Task: estimate the BLYP result for ReO3-type WO3 (+1.5% biaxial strain in the (001) plane, other dimensions held) (remark: without LO-TO splitting).
Answer: highest optical phonon frequency at Γ 552 1/cm

Q: What does SevenNet-0 (machine-learned potential) give for MgMnSe2 in I41/amd, tetragonal (remark: without LO-TO splitting)?
A: The highest optical phonon frequency at Γ is 238 1/cm.

Task: estimate the MACE-MPA-0 (machine-learned potential) result for Ca3GeS in Pnma, orthorhombic (remark: without LO-TO splitting).
Answer: highest optical phonon frequency at Γ 248 1/cm

Task: estimate the GFN1-xTB (tight binding) result for SnPbSi6 in R3m, rhombohedral (on the lattice of SnGeSi6) (remark: without LO-TO splitting).
Answer: highest optical phonon frequency at Γ 470 1/cm

Q: What does PBE+D3(BJ) give for MoAsBr in R3m, rhombohedral (remark: without LO-TO splitting)?
A: The highest optical phonon frequency at Γ is 308 1/cm.

Task: estimate the PBEsol result for ordered AlP0.5As0.5 in P-4m2, tetragonal (on the lattice of Ga2PAs) (remark: without LO-TO splitting).
Answer: highest optical phonon frequency at Γ 421 1/cm

Q: What does PBEsol give for ordered Ga0.75Al0.25As in Cm, monoclinic (+0.5% biaxial strain in the (001) plane) (remark: without LO-TO splitting)?
A: The highest optical phonon frequency at Γ is 354 1/cm.

Q: What does rigid-ion Morse (force field) give for ZnSnO3 in R32, rhombohedral (remark: without LO-TO splitting)?
A: The highest optical phonon frequency at Γ is 771 1/cm.

Q: What does PBE give for TaNb3P4 in Pmm2 (remark: without LO-TO splitting)?
A: The highest optical phonon frequency at Γ is 386 1/cm.

Task: estimate the PBEsol result for ZrPtSi in F-43m (remark: without LO-TO splitting).
Answer: highest optical phonon frequency at Γ 274 1/cm

Task: estimate the PBE result for FeRu in P4/mmm, tetragonal (remark: doubtful; without LO-TO splitting).
Answer: highest optical phonon frequency at Γ 162 1/cm

Task: estimate the optB86b-vdW result for a two-dimensional (2D) nanosheet of GeSe (remark: without LO-TO splitting).
Answer: highest optical phonon frequency at Γ 229 1/cm